## ZnNi₂La₂ (No. 71), (001)-oriented surface, top layer La, then Ni₂Zn
r²SCAN results
outward relaxation of surface La atoms relative to the slab center: -0.20 angstrom

## La11Mn3C18 (R-3), (01-12) surface, ending in LaC (out of La2C3) over LaC, C, LaC2 (out of La2C3) and C
r²SCAN results
outward relaxation of surface La atoms relative to the slab center: -0.30 angstrom
outward relaxation of surface C atoms relative to the slab center: -0.17 angstrom

## MoNaSbO₅ (No. 14), (110)-oriented surface, top layer O, then O, O, Mo and MoSbO
r²SCAN results
outward relaxation of surface O atoms relative to the slab center: -0.14 angstrom

## ZnPt₂RhSc₄ (No. 166), (0001)-oriented surface, top layer half a plane of Zn, then Sc
r²SCAN results
outward relaxation of surface Zn atoms relative to the slab center: -0.15 angstrom

## CuWO4 (P-1), (100) surface, ending in O over O, CuW, O, O and O
r²SCAN results
outward relaxation of surface O atoms relative to the slab center: 0.07 angstrom

## NiLa₂BaO₅ (No. 71), (100)-oriented surface, top layer NiLa2BaO5, then NiLa2BaO5
r2SCAN+U results
outward relaxation of surface Ba atoms relative to the slab center: -0.50 angstrom
outward relaxation of surface Ni atoms relative to the slab center: -0.09 angstrom
outward relaxation of surface La atoms relative to the slab center: -0.01 angstrom

## BaTe₂ (barium ditelluride) (No. 140), (112)-oriented surface, top layer Te, then Ba₂Te₂
r2SCAN+rVV10 results
outward relaxation of surface Te atoms relative to the slab center: 0.00 angstrom

## Ca2O(SO4) (C2/m), (001) surface, ending in O over OS
r²SCAN results
outward relaxation of surface O atoms relative to the slab center: -0.34 angstrom

## fcc samarium, (110)-oriented surface, top layer Sm, then Sm
r²SCAN results
outward relaxation of surface Sm atoms relative to the slab center: -0.09 angstrom

## YLiSiO₄ (No. 14), (011)-oriented surface, top layer Li, then O
r²SCAN results
outward relaxation of surface Li atoms relative to the slab center: -0.41 angstrom

## Mn₅Ge₃ (No. 193), (10-10)-oriented surface, top layer Ge, then Mn
r²SCAN results
outward relaxation of surface Ge atoms relative to the slab center: 0.20 angstrom

## LaPS (No. 62), (101)-oriented surface, top layer La, then LaS
r²SCAN results
outward relaxation of surface La atoms relative to the slab center: -0.32 angstrom

## Sn₂La₄O (No. 139), (001)-oriented surface, top layer La, then Sn
r²SCAN results
outward relaxation of surface La atoms relative to the slab center: -0.04 angstrom

## VBaAs₂O₈ (No. 14), (010)-oriented surface, top layer O, then O, As and O
r2SCAN+U results
outward relaxation of surface O atoms relative to the slab center: 0.13 angstrom

## Mg₂Ag₂SeO₆ (No. 12), (001)-oriented surface, top layer half a plane of Ag, then 3 O
r²SCAN results
outward relaxation of surface Ag atoms relative to the slab center: -0.51 angstrom

## L-SbOF (Pnma), (001) surface, ending in Sb over O
r2SCAN+rVV10 results
outward relaxation of surface Sb atoms relative to the slab center: -0.11 angstrom

## Ta₅Ge₃ (No. 140), (101)-oriented surface, top layer Ta, then Ge
r²SCAN results
outward relaxation of surface Ta atoms relative to the slab center: -0.49 angstrom

## La3Os (Pnma), (010) surface, ending in La over LaOs
r²SCAN results
outward relaxation of surface La atoms relative to the slab center: -0.15 angstrom

## Ga₃In₇ (No. 2), (01-1)-oriented surface, top layer half a plane of Ga, then In
r²SCAN results
outward relaxation of surface Ga atoms relative to the slab center: -1.85 angstrom

## rock-salt thorium monocarbide, (110)-oriented surface, top layer ThC, then ThC
r²SCAN results
outward relaxation of surface Th atoms relative to the slab center: -0.05 angstrom
outward relaxation of surface C atoms relative to the slab center: -0.36 angstrom

## Ti₃P (No. 86), (001)-oriented surface, top layer Ti (out of TiP), then P (out of TiP) and Ti
r²SCAN results
outward relaxation of surface Ti atoms relative to the slab center: -0.26 angstrom

## rhombohedral Sn₂K₂O₃, (01-15)-oriented surface, top layer half a plane of KO, then Sn
r²SCAN results
outward relaxation of surface O atoms relative to the slab center: -0.20 angstrom
outward relaxation of surface K atoms relative to the slab center: 0.05 angstrom

## Ti₃La₄O₁₂ (No. 148), (0001)-oriented surface, top layer La, then 3 O
r²SCAN results
outward relaxation of surface La atoms relative to the slab center: -0.25 angstrom

## C₈H₄₀N₄O₁₆P₄ (No. 14), (011)-oriented surface, top layer H (out of 4 H), then CH₂ (out of CH₃O₂), H (out of HN), half a plane of H, H, C, N (out of HN), HO₂ (out of CH₃O₂), 2 H, H, 3 H (out of 4 H) and CO
r2SCAN+rVV10 results
outward relaxation of surface H atoms relative to the slab center: 0.04 angstrom

## Y₂CSe (No. 166), (0001)-oriented surface, top layer half a plane of Se, then Y
r²SCAN results
outward relaxation of surface Se atoms relative to the slab center: -0.14 angstrom

## CuPS₃ (No. 136), (101)-oriented surface, top layer S, then Cu
r²SCAN results
outward relaxation of surface S atoms relative to the slab center: 0.02 angstrom

## UO2(OH)2 (Cmce), (010) surface, ending in OH over O
r2SCAN+rVV10 results
outward relaxation of surface O atoms relative to the slab center: 0.00 angstrom
outward relaxation of surface H atoms relative to the slab center: 0.00 angstrom

## BaSn2O2(OH)2 (P21/m), (100) surface, ending in O over H
r2SCAN+rVV10 results
outward relaxation of surface O atoms relative to the slab center: -0.16 angstrom

## Sc₂CaS₄ (No. 62), (100)-oriented surface, top layer Ca, then S
r²SCAN results
outward relaxation of surface Ca atoms relative to the slab center: -0.57 angstrom

## Heusler ScCu2Ga (Fm-3m), (110) surface, ending in ScCu2Ga over ScCu2Ga
r²SCAN results
outward relaxation of surface Sc atoms relative to the slab center: 0.17 angstrom
outward relaxation of surface Cu atoms relative to the slab center: -0.06 angstrom
outward relaxation of surface Ga atoms relative to the slab center: -0.10 angstrom

## Nb2Se (C2/m), (100) surface, ending in Se over 2 Nb
r²SCAN results
outward relaxation of surface Se atoms relative to the slab center: 0.03 angstrom

## Zn₃V₄P₆O₂₄ (No. 2), (001)-oriented surface, top layer O, then V, O and P
r2SCAN+U results
outward relaxation of surface O atoms relative to the slab center: -0.02 angstrom